First-principles data

At the DFT-r2SCAN level, trigonal Al6P5Sb (space group P3m1) shows a formation energy of -0.6 eV/atom.

According to DFT-HSE06, hexagonal Hf6ZrTi2 (space group P6/mmm) (remark: doubtful: it includes the strain energy of another functional's geometry) has a formation energy of 0.1 eV/atom.

At the DFT-r2SCAN level, cubic Ag3ZnIn8 (space group Pm-3m) shows a formation energy of 0.0 eV/atom.

According to DFT-r2SCAN, trigonal MgAuP (space group P3m1) (remark: doubtful: it includes the strain energy of another functional's geometry) has a formation energy of -0.4 eV/atom.

According to DFT-HSE06, monoclinic TaTiCo3Ru3 (space group Pm) (remark: doubtful: it includes the strain energy of another functional's geometry) has a formation energy of 0.1 eV/atom.

At the DFT-r2SCAN level, hexagonal Sc3RuCoAl3Ga (space group P-6) shows a formation energy of -0.6 eV/atom.

According to DFT-r2SCAN, Ti2MoNi (space group P4/mmm) has a formation energy of -0.3 eV/atom.

According to DFT-HSE06, gamma-silver tungstate (space group Fd-3m) has a formation energy of -1.3 eV/atom. In the lab, Ag2WO4 (phase not stated) shows a formation enthalpy of -221.2 kcal/mol (298 K).

According to DFT-r2SCAN, RbAu2AsS4 (space group I222) has a formation energy of -0.5 eV/atom.

At the DFT-r2SCAN level, rhombohedral SrBi2HfS6 (space group R3) shows a formation energy of -1.2 eV/atom.

According to r²SCAN-L, orthorhombic Pb8Sn2Se3S3Te4 (space group Amm2) (remark: doubtful: it includes the strain energy of another functional's geometry) has a formation energy of -0.5 eV/atom.

According to SG4, rhombohedral BaSr2Mg2In2 (space group R-3m) (remark: doubtful: it includes the strain energy of another functional's geometry) has a formation energy of -0.2 eV/atom.